Crystal	Symmetry	Case	Method	Remark	Electron affinity [eV]	observed
rutile GeO2	No. 136	(001) face, d_slab = 8.7 Å	PBE+D3(BJ)	-	6.58	-
K4OI2	I4/mmm	(100) surface, 5.4 Å film	PBE+D3(BJ)	-	1.00	-
Ge2N2O	Cmc21	(010) surface, 8.8 Å film	RPBE	-	4.73	-
GeSiCSn	No. 160	(11-20) face, d_slab = 3.8 Å	DFT-PBEsol	-	4.09	-
cubic InN	-	(110) face, d_slab = 7.1 Å	DFT-PBEsol	-	4.71	InN (P63mc): electron affinity 5.8 eV
zircon-type CaCrO4	-	(110) face, d_slab = 5.2 Å	DFT-PBE	doubtful	4.94	-
Ti2N2O	No. 36	(010) face, d_slab = 12.0 Å	DFT (LDA)	-	2.88	-
ordered Cd0.5Zn0.5Te	No. 122	(110) face, d_slab = 11.1 Å	DFT-PBE	-	3.78	-